Formula & Symmetry & System & Theory & Result \\
\hline
ZnTeO4 & P2/c & (010) surface & DFT-r2SCAN & surface energy 0.70 J/m2 \\
hexagonal Ge2Ni5 & #185 & Ar in an interstitial position (Ar_{i}) & DFT-r2SCAN & change of the cell's net moment with one Ar atom added 0.00 μB \\
tetragonal ordered MgSn0.5Si0.5P2 & #82 & - & the study of doping limits (r2SCAN+rVV10, against HSE06's band edges) & n-type doping limit below the conduction-band bottom 0.291 eV; p-type doping limit above the valence-band top 0.78 eV \\
hexagonal RuV3Zr2 & #194 & - & DFT-r2SCAN & volume 16.5 Å³/atom \\
tetragonal As16Be8GaSn7 & #82 & - & r2SCANh & volume 21.8 Å³/atom \\
tetragonal O4TaV & #109 & start: HSE06 & spin-polarised G₀W₀@HSE06 (with r2SCAN+U's spin-orbit coupling added) & band gap by G0W0 from HSE06 with spin-orbit coupling 2.71 eV; splitting of the conduction edge between the spins by G0W0 from HSE06 with spin-orbit coupling 0.34 eV; margin from the conduction edge up to the lowest empty d level by G0W0 from HSE06 with spin-orbit coupling 0.00 eV \\
Li7TaO6 & P1 & - & DFT-r2SCAN & formation energy -2.40 eV/atom \\
orthorhombic As3Ni2Pd4 & #38 & - & DFT-r2SCAN & shear modulus 22 GPa; Young's modulus 64 GPa \\